First-principles data

TASK predicts that substitutional W on an Ga site near the amorphous HfO2/amorphous InGaZnO4 interface (within non-crystalline InGaZnO4, 6.1 Å from interface no. 1) (remark: one site in one model; shallow levels aren't counted; includes a wider rearrangement of the stack) has an equilibrium charge state over the entire bandgap of amorphous InGaZnO4 of 3 e.